Relaxed structures from a DFT study of interstitial Cl at the 90° Shockley partial in Si (Fd-3m)

They can include metastable forms and reference structures, such as a clean host or a free molecule. Learned potentials proposed many of the starting structures, and made any amorphous part.

The defect in the dipole's cell (ClSi576, net moment 1 μB), relaxed in r2SCAN:
577
Lattice="18.8433 -18.9121 -0.0004 21.0148 18.9121 -0.0003 0 0 15.3992" pbc="T T T"
Si 16.459 -12.99 0.036
Si 23.087 -12.996 0.044
Si 18.673 -12.205 0.034
Si 25.259 -12.164 0.041
Si 11.927 -9.847 0.023
Si 7.474 -6.651 0.042
Si 9.702 -5.784 0.041
Si 30.733 3.387 0.038
Si 30.722 5.802 0.028
Si 32.951 6.668 0.035
Si 28.496 9.865 0.021
Si 15.167 12.166 0.01
Si 21.752 12.216 0.018
Si 17.34 13.001 0.023
Si 23.971 12.992 0.034
Si 21.016 -16.155 0.088
Si 16.562 -15.349 0.071
Si 9.693 -3.37 0.064
Si 31.769 -2.888 0.095
Si 5.067 -2.75 0.096
Si 35.365 2.76 0.075
Si 8.653 2.895 0.129
Si 4.348 3.564 0.096
Si 17.243 15.353 0.067
Si 23.872 15.353 0.075
Si 19.42 16.16 0.075
Si 4.744 -0.395 0.244
Si 37.947 -0.394 0.151
Si 2.491 0.4 0.163
Si 35.688 0.402 0.19
Si 31.327 -0.605 0.459
Si 9.091 0.617 0.533
Si 29.071 -0.61 1.421
Si 11.358 0.625 1.43
Si 24.653 0.436 1.628
Si 15.74 -0.399 1.71
Si 26.423 -3.572 1.843
Si 13.141 -3.475 1.826
Si 19.88 -3.548 1.841
Si 28.643 -2.888 1.797
Si 15.437 -2.743 1.829
Si 22.11 -2.735 1.833
Si 22.405 -0.389 1.77
Si 17.997 0.395 1.785
Si 18.29 2.744 1.821
Si 24.981 2.774 1.796
Si 11.784 2.904 1.788
Si 27.282 3.498 1.809
Si 13.998 3.597 1.805
Si 20.525 3.553 1.834
Si 14.059 5.937 1.845
Si 15.293 -9.837 1.922
Si 21.946 -9.845 1.921
Si 28.518 -9.796 1.879
Si 17.522 -9.057 1.916
Si 10.814 -9.018 1.948
Si 24.141 -9.039 1.916
Si 30.731 -6.783 1.864
Si 17.548 -6.696 1.879
Si 24.157 -6.694 1.881
Si 32.918 -5.992 1.942
Si 13.078 -5.853 1.877
Si 19.778 -5.905 1.876
Si 26.36 -5.915 1.869
Si 20.638 5.914 1.867
Si 27.349 5.874 1.867
Si 29.603 6.642 1.94
Si 16.265 6.707 1.863
Si 22.862 6.732 1.859
Si 9.689 6.799 1.867
Si 29.612 9.043 1.945
Si 16.282 9.052 1.899
Si 22.897 9.086 1.903
Si 11.902 9.812 1.868
Si 25.136 9.847 1.925
Si 18.48 9.853 1.906
Si 18.441 12.206 1.942
Si 17.711 -16.14 1.998
Si 19.905 -15.348 2.004
Si 13.1 -13.009 1.962
Si 19.794 -12.993 1.963
Si 15.325 -12.206 1.955
Si 21.99 -12.199 1.962
Si 10.823 -6.616 1.954
Si 6.317 -5.882 1.972
Si 32.871 -3.666 1.991
Si 6.243 -3.511 2.011
Si 34.995 -2.762 2.002
Si 8.463 -2.647 2.024
Si 31.976 2.669 1.989
Si 5.443 2.766 2.032
Si 34.196 3.533 1.988
Si 7.572 3.658 2.04
Si 7.511 5.989 1.972
Si 25.108 12.218 1.959
Si 20.64 13.001 1.953
Si 20.537 15.355 1.993
Si 22.735 16.147 2.006
Si 1.431 -0.402 2.079
Si 34.649 -0.41 2.142
Si 39.05 0.414 2.054
Si 5.804 0.419 2.2
Si 32.376 0.328 2.29
Si 8.084 -0.311 2.389
Si 12.371 -0.307 3.424
Si 28.093 0.341 3.437
Si 25.763 -0.373 3.467
Si 14.66 0.406 3.6
Si 29.652 -3.731 3.746
Si 12.019 -2.647 3.741
Si 19.098 -0.41 3.707
Si 21.371 0.411 3.723
Si 15.003 2.749 3.721
Si 28.428 2.68 3.718
Si 17.225 3.542 3.746
Si 23.864 3.617 3.701
Si 10.779 3.756 3.736
Si 18.64 -9.84 3.845
Si 25.224 -9.825 3.845
Si 14.169 -9.044 3.842
Si 20.853 -9.048 3.841
Si 27.418 -9.041 3.806
Si 14.191 -6.666 3.805
Si 20.875 -6.691 3.804
Si 27.415 -6.716 3.798
Si 29.636 -6.039 3.779
Si 16.442 -5.905 3.797
Si 23.089 -5.887 3.799
Si 16.541 -3.544 3.757
Si 23.187 -3.53 3.756
Si 18.798 -2.756 3.761
Si 25.397 -2.704 3.754
Si 21.627 2.767 3.754
Si 17.33 5.899 3.784
Si 23.981 5.962 3.772
Si 10.785 6.061 3.777
Si 13.002 6.746 3.775
Si 19.544 6.703 3.794
Si 26.251 6.669 3.811
Si 13 9.068 3.796
Si 19.574 9.061 3.829
Si 26.269 9.053 3.847
Si 15.198 9.841 3.83
Si 21.788 9.855 3.84
Si 21.012 -16.153 3.94
Si 16.582 -15.338 3.916
Si 16.471 -12.98 3.882
Si 23.086 -12.994 3.894
Si 18.683 -12.198 3.882
Si 25.258 -12.159 3.89
Si 11.933 -9.839 3.87
Si 7.475 -6.648 3.891
Si 9.703 -5.782 3.89
Si 9.692 -3.369 3.913
Si 31.806 -2.912 3.926
Si 5.066 -2.748 3.949
Si 35.393 2.773 3.914
Si 30.758 3.407 3.879
Si 4.345 3.566 3.946
Si 30.734 5.817 3.872
Si 32.963 6.679 3.881
Si 28.499 9.869 3.869
Si 15.165 12.176 3.873
Si 21.753 12.214 3.877
Si 17.344 12.997 3.874
Si 23.969 12.998 3.888
Si 17.249 15.347 3.918
Si 23.87 15.357 3.929
Si 19.425 16.159 3.924
Si 38.004 -0.39 3.981
Si 2.482 0.401 4.026
Si 35.778 0.422 4.002
Si 8.652 2.897 3.977
Si 4.738 -0.393 4.101
Si 31.438 -0.623 4.267
Si 9.09 0.618 4.381
Si 29.239 -0.602 5.237
Si 24.55 0.594 5.219
Si 11.358 0.627 5.277
Si 15.743 -0.399 5.542
Si 28.656 -2.852 5.648
Si 18.003 0.395 5.609
Si 11.781 2.908 5.635
Si 24.982 2.869 5.621
Si 28.521 -9.799 5.721
Si 30.726 -6.768 5.719
Si 17.548 -6.694 5.727
Si 24.156 -6.686 5.731
Si 13.081 -5.851 5.725
Si 19.778 -5.911 5.724
Si 26.359 -5.886 5.717
Si 19.88 -3.552 5.69
Si 13.143 -3.473 5.673
Si 26.428 -3.528 5.693
Si 22.123 -2.77 5.689
Si 15.439 -2.743 5.672
Si 22.427 -0.424 5.674
Si 18.295 2.743 5.665
Si 27.349 3.445 5.691
Si 13.996 3.596 5.653
Si 20.53 3.554 5.677
Si 27.376 5.841 5.738
Si 14.057 5.936 5.693
Si 20.641 5.913 5.713
Si 16.263 6.707 5.713
Si 22.874 6.704 5.72
Si 9.69 6.797 5.713
Si 11.9 9.823 5.72
Si 13.12 -12.987 5.808
Si 19.791 -12.994 5.815
Si 15.34 -12.194 5.801
Si 21.988 -12.199 5.812
Si 15.299 -9.828 5.771
Si 21.945 -9.844 5.771
Si 17.527 -9.054 5.764
Si 10.82 -9.013 5.797
Si 24.143 -9.034 5.765
Si 10.826 -6.613 5.802
Si 32.911 -5.969 5.806
Si 6.318 -5.884 5.823
Si 34.995 -2.764 5.847
Si 32.026 2.709 5.813
Si 34.232 3.559 5.828
Si 7.511 5.99 5.82
Si 29.62 6.652 5.789
Si 16.281 9.052 5.75
Si 22.904 9.066 5.76
Si 29.617 9.05 5.792
Si 25.137 9.845 5.771
Si 18.478 9.856 5.759
Si 18.439 12.21 5.798
Si 25.109 12.217 5.807
Si 20.637 13.005 5.807
Si 20.533 15.361 5.849
Si 17.703 -16.141 5.856
Si 19.9 -15.35 5.858
Si 32.851 -3.636 5.867
Si 6.244 -3.513 5.862
Si 8.464 -2.648 5.874
Si 1.414 -0.4 5.947
Si 34.771 -0.399 5.938
Si 39.021 0.41 5.933
Si 5.442 2.767 5.882
Si 7.571 3.659 5.889
Si 22.731 16.151 5.861
Si 32.57 0.386 6.022
Si 5.806 0.42 6.051
Si 8.085 -0.311 6.239
Cl 26.331 0.102 6.497
Si 12.375 -0.306 7.269
Si 14.669 0.404 7.442
Si 29.287 0.355 7.433
Si 19.069 -0.406 7.54
Si 27.421 -9.046 7.644
Si 27.415 -6.722 7.639
Si 29.631 -6.015 7.635
Si 16.447 -5.9 7.647
Si 29.622 -3.698 7.608
Si 23.103 -3.611 7.644
Si 16.54 -3.541 7.604
Si 18.796 -2.755 7.609
Si 12.021 -2.647 7.589
Si 21.314 0.417 7.565
Si 15.005 2.748 7.568
Si 28.632 2.672 7.592
Si 21.612 2.761 7.599
Si 17.228 3.539 7.592
Si 23.874 3.542 7.594
Si 10.778 3.756 7.585
Si 17.331 5.897 7.631
Si 23.987 5.907 7.639
Si 10.784 6.061 7.625
Si 13.002 6.743 7.621
Si 19.546 6.7 7.642
Si 26.243 6.666 7.649
Si 13 9.064 7.641
Si 16.457 -12.991 7.737
Si 23.086 -12.995 7.743
Si 18.67 -12.213 7.735
Si 25.259 -12.16 7.738
Si 18.623 -9.857 7.696
Si 11.95 -9.813 7.721
Si 25.223 -9.826 7.694
Si 20.835 -9.077 7.693
Si 14.182 -9.029 7.693
Si 7.475 -6.653 7.742
Si 14.197 -6.656 7.656
Si 20.842 -6.727 7.659
Si 23.051 -5.951 7.66
Si 9.704 -5.785 7.74
Si 25.339 -2.991 7.699
Si 30.856 3.506 7.727
Si 30.784 5.881 7.72
Si 32.999 6.717 7.732
Si 19.574 9.059 7.678
Si 26.265 9.051 7.69
Si 15.196 9.842 7.68
Si 21.789 9.853 7.687
Si 28.499 9.861 7.72
Si 15.16 12.178 7.723
Si 21.753 12.213 7.726
Si 17.336 13.006 7.727
Si 23.97 12.997 7.736
Si 21.012 -16.154 7.792
Si 16.563 -15.349 7.774
Si 9.694 -3.37 7.763
Si 31.734 -2.79 7.759
Si 5.066 -2.749 7.799
Si 35.367 2.766 7.779
Si 8.652 2.896 7.827
Si 4.345 3.565 7.796
Si 17.239 15.36 7.773
Si 23.87 15.357 7.779
Si 19.417 16.164 7.781
Si 31.465 -0.427 7.906
Si 37.951 -0.39 7.87
Si 2.484 0.401 7.879
Si 35.695 0.409 7.914
Si 4.74 -0.393 7.952
Si 9.094 0.618 8.23
Si 25.898 -0.864 8.388
Si 11.362 0.627 9.124
Si 28.109 -0.714 9.173
Si 15.738 -0.4 9.393
Si 19.852 -3.56 9.549
Si 13.141 -3.475 9.523
Si 28.55 -2.978 9.532
Si 15.438 -2.744 9.523
Si 22.287 -0.413 9.517
Si 17.996 0.393 9.461
Si 18.291 2.741 9.514
Si 25.008 2.74 9.5
Si 11.783 2.909 9.483
Si 27.341 3.432 9.487
Si 13.998 3.595 9.5
Si 20.526 3.55 9.529
Si 14.058 5.935 9.54
Si 21.924 -9.875 9.625
Si 15.291 -9.838 9.625
Si 28.518 -9.799 9.57
Si 17.519 -9.062 9.618
Si 24.117 -9.085 9.621
Si 10.816 -9.019 9.649
Si 24.11 -6.755 9.595
Si 30.725 -6.78 9.558
Si 17.538 -6.701 9.581
Si 26.331 -6.08 9.61
Si 13.079 -5.853 9.577
Si 19.766 -5.918 9.581
Si 32.892 -5.94 9.634
Si 26.382 -3.787 9.623
Si 22.078 -2.765 9.562
Si 24.479 0.434 9.615
Si 27.364 5.832 9.553
Si 20.64 5.909 9.561
Si 29.613 6.636 9.638
Si 16.264 6.705 9.56
Si 22.873 6.7 9.566
Si 9.689 6.797 9.561
Si 29.613 9.039 9.647
Si 16.28 9.051 9.597
Si 22.904 9.064 9.605
Si 11.9 9.814 9.563
Si 25.137 9.844 9.617
Si 18.477 9.856 9.606
Si 18.437 12.211 9.645
Si 17.696 -16.147 9.708
Si 19.893 -15.359 9.709
Si 13.102 -13.002 9.668
Si 19.781 -13.007 9.667
Si 15.326 -12.206 9.659
Si 21.977 -12.221 9.665
Si 10.824 -6.617 9.654
Si 6.319 -5.885 9.671
Si 32.82 -3.595 9.676
Si 6.245 -3.514 9.71
Si 34.968 -2.75 9.7
Si 8.466 -2.648 9.723
Si 31.978 2.703 9.704
Si 5.443 2.766 9.732
Si 34.201 3.54 9.7
Si 7.572 3.658 9.739
Si 7.511 5.99 9.67
Si 25.109 12.216 9.654
Si 20.636 13.004 9.654
Si 20.531 15.36 9.698
Si 22.73 16.149 9.71
Si 1.414 -0.403 9.797
Si 34.554 -0.409 9.831
Si 39.021 0.408 9.787
Si 5.809 0.42 9.901
Si 32.24 0.343 9.962
Si 8.089 -0.311 10.088
Si 12.374 -0.305 11.12
Si 27.791 0.338 11.255
Si 14.665 0.405 11.294
Si 12.02 -2.646 11.44
Si 19.028 -0.407 11.413
Si 21.259 0.412 11.443
Si 15.003 2.748 11.418
Si 21.614 2.755 11.448
Si 17.226 3.538 11.443
Si 23.883 3.546 11.433
Si 10.781 3.757 11.434
Si 18.627 -9.852 11.549
Si 14.162 -9.052 11.545
Si 20.84 -9.066 11.545
Si 27.427 -9.099 11.521
Si 27.426 -6.793 11.529
Si 14.184 -6.673 11.508
Si 20.853 -6.709 11.512
Si 29.629 -6.063 11.478
Si 16.434 -5.91 11.501
Si 23.065 -5.916 11.512
Si 29.63 -3.756 11.459
Si 23.149 -3.562 11.486
Si 16.525 -3.549 11.46
Si 18.777 -2.76 11.47
Si 25.364 -2.78 11.478
Si 25.557 -0.405 11.489
Si 28.372 2.652 11.458
Si 17.33 5.895 11.479
Si 23.984 5.909 11.483
Si 10.785 6.063 11.475
Si 13.003 6.742 11.47
Si 19.545 6.7 11.49
Si 26.242 6.661 11.486
Si 26.264 9.047 11.532
Si 13 9.064 11.489
Si 19.573 9.059 11.525
Si 15.192 9.852 11.519
Si 21.788 9.853 11.532
Si 21.01 -16.159 11.642
Si 16.56 -15.352 11.626
Si 16.457 -12.993 11.589
Si 23.082 -13.004 11.596
Si 18.67 -12.211 11.586
Si 25.255 -12.174 11.593
Si 11.924 -9.85 11.574
Si 25.219 -9.844 11.551
Si 7.475 -6.654 11.591
Si 9.703 -5.785 11.591
Si 9.694 -3.371 11.613
Si 31.752 -2.87 11.637
Si 5.068 -2.75 11.647
Si 35.363 2.761 11.633
Si 30.72 3.379 11.596
Si 4.343 3.559 11.647
Si 30.714 5.797 11.581
Si 32.947 6.663 11.587
Si 28.497 9.86 11.57
Si 15.151 12.193 11.554
Si 21.753 12.212 11.572
Si 17.332 13.007 11.572
Si 23.97 12.996 11.584
Si 17.228 15.36 11.617
Si 23.872 15.356 11.626
Si 19.408 16.163 11.625
Si 37.919 -0.395 11.698
Si 2.486 0.398 11.727
Si 35.647 0.398 11.736
Si 8.655 2.896 11.676
Si 4.743 -0.395 11.801
Si 31.256 -0.594 11.981
Si 9.097 0.618 12.08
Si 29.01 -0.63 12.956
Si 11.365 0.628 12.977
Si 15.723 -0.399 13.252
Si 17.972 0.398 13.328
Si 11.783 2.91 13.334
Si 28.527 -9.823 13.44
Si 30.73 -6.79 13.412
Si 17.538 -6.702 13.432
Si 24.145 -6.71 13.437
Si 13.075 -5.856 13.428
Si 19.766 -5.913 13.431
Si 26.352 -5.946 13.421
Si 19.863 -3.556 13.398
Si 26.405 -3.608 13.396
Si 13.137 -3.477 13.376
Si 28.617 -2.909 13.353
Si 15.43 -2.745 13.378
Si 22.09 -2.749 13.402
Si 22.317 -0.397 13.368
Si 24.537 0.423 13.373
Si 18.29 2.744 13.366
Si 24.957 2.757 13.375
Si 27.259 3.497 13.381
Si 13.998 3.596 13.352
Si 20.528 3.553 13.377
Si 14.058 5.935 13.391
Si 20.639 5.911 13.411
Si 27.337 5.872 13.425
Si 16.264 6.707 13.406
Si 22.87 6.706 13.41
Si 9.695 6.779 13.423
Si 16.279 9.054 13.438
Si 11.903 9.805 13.417
Si 13.091 -13.016 13.515
Si 19.787 -13 13.516
Si 15.317 -12.212 13.506
Si 21.984 -12.207 13.514
Si 21.939 -9.855 13.474
Si 15.286 -9.843 13.474
Si 17.515 -9.063 13.468
Si 24.135 -9.052 13.469
Si 10.811 -9.023 13.499
Si 10.821 -6.62 13.504
Si 32.906 -5.974 13.495
Si 6.319 -5.885 13.521
Si 32.841 -3.64 13.549
Si 31.957 2.662 13.545
Si 34.181 3.525 13.543
Si 7.512 5.983 13.523
Si 29.595 6.634 13.495
Si 29.609 9.037 13.497
Si 22.902 9.068 13.451
Si 25.136 9.843 13.462
Si 18.477 9.855 13.453
Si 18.436 12.21 13.49
Si 25.109 12.215 13.501
Si 20.634 13.006 13.499
Si 20.53 15.36 13.541
Si 17.7 -16.146 13.555
Si 19.896 -15.355 13.558
Si 6.246 -3.514 13.559
Si 34.976 -2.758 13.554
Si 8.466 -2.649 13.573
Si 1.405 -0.405 13.636
Si 39.006 0.404 13.617
Si 5.445 2.763 13.581
Si 7.573 3.654 13.59
Si 22.73 16.147 13.556
Si 34.596 -0.412 13.695
Si 5.814 0.418 13.748
Si 32.305 0.315 13.844
Si 8.092 -0.312 13.937
Si 12.373 -0.305 14.976
Si 28.036 0.319 14.968
Si 25.743 -0.405 15.147
Si 14.664 0.406 15.156
Si 27.415 -6.732 15.349
Si 29.634 -6.053 15.327
Si 29.637 -3.748 15.294
Si 16.53 -3.547 15.309
Si 23.179 -3.538 15.319
Si 18.784 -2.756 15.317
Si 25.399 -2.744 15.307
Si 12.019 -2.646 15.292
Si 19.041 -0.405 15.262
Si 21.272 0.418 15.285
Si 15.005 2.75 15.271
Si 28.402 2.66 15.279
Si 21.605 2.764 15.304
Si 17.228 3.542 15.295
Si 23.859 3.578 15.293
Si 10.782 3.751 15.289
Si 17.329 5.901 15.33
Si 23.972 5.934 15.337
Si 10.788 6.054 15.335
Si 13.004 6.74 15.323
Si 19.546 6.7 15.341
Si 13.003 9.061 15.344
Si 18.633 -9.847 15.397
Si 25.224 -9.831 15.397
Si 20.846 -9.055 15.392
Si 27.419 -9.054 15.356
Si 14.163 -9.05 15.394
Si 14.186 -6.671 15.357
Si 20.868 -6.698 15.357
Si 16.436 -5.908 15.351
Si 23.081 -5.894 15.354
Si 26.227 6.691 15.352
Si 19.574 9.059 15.375
Si 26.258 9.066 15.39
Si 15.2 9.834 15.373
Si 21.786 9.859 15.378
